Calculated properties

Crystal & Case & Method & Remark & Specific resistance added to the clean boundary's [fΩ m²] & Specific resistance [fΩ m²] & Mean electron reflection probability [%] & Landauer conductance per area [×10¹⁵ S/m²] \\
\hline
S at the Σ3 (111)[1-10] symmetric tilt grain boundary in bcc Mo & interstitial, 5.82 solute atoms per nm² & r2SCAN + Landauer transport & this method missed its lab check on pure metals' clean boundaries; the solute changed the boundary's structure; may not be converged & 0.512 & 1.30 & 61.1 & 0.4706 \\
Ti in the core of a Σ7 (0001) twist GB in hexagonal close-packed Ru & substitutional at Ru site, 2.26 solute atoms/nm² & r2SCAN + Landauer transport & this method missed its lab check on pure metals' clean boundaries; the solute changed the boundary's structure; may not be converged & 0.051 & 0.679 & 53.4 & 0.7865 \\
fcc Cu Σ5 (210)[001] symmetric tilt grain boundary with Si segregant & substitutional at Cu site, 7.0 solute atoms/nm² & LAK + Landauer transport & the same calculation in r2SCAN missed its lab check on pure metals' clean boundaries; the solute changed the boundary's structure; may not be converged & 0.27 & 0.415 & 32.3 & 0.7798 \\